DFT results

When a neutral Mg-on-Au antisite defect in MgSc2Au intermetallic (P4/mmm, tetragonal) (pure-element reservoirs, 32-atom supercell) is calculated with PBEsol, the formation energy is 1.82 eV.